Simulation summary

formula & case & functional & remark & FWHM at 300 K of the luminescence from hole capture by a centre of charge -3 [eV] \\
\hline
pyrochlore La$_{2}$Zr$_{2}$O$_{7}$ & Zr-on-La antisite (ZrLa) & r2SCAN with HSE06 band edges & further charges may be stable & 0.56 \\